When orthorhombic NaAuO2 (Cmcm, no. 63) is calculated with PET-OMat-S (machine-learned potential) (remark: doubtful: it relaxed to a cell whose proportions differ from the given one's by over 8%), the volume is 16.0 Å³ per atom.

When hexagonal Ca2Cu2NAs (P-6m2, no. 187) is calculated with r2SCAN+D3(BJ), the volume is 16.4 Å³ per atom.